GdAg$_{15}$Hg$_8$CdGe$_7$Te$_{16}$Se$_{16}$ [#1]
functional: r2SCAN+rVV10
ΔH$_f$: -0.21 eV per atom